| formula | functional | remark | reaction barrier measured from the adsorbed reactant [eV] | transition-state energy relative to the gas-phase reactant [eV] |
|---|---|---|---|---|
| decomposition of surface-bound CH3NH2 to surface-bound CH3NH and hydrogen adatom on Ru(10-15) | r²SCAN+rVV10//rev-vdW-DF2 | the same calculation in rev-vdW-DF2 missed its lab check | 0.89 | -0.83 |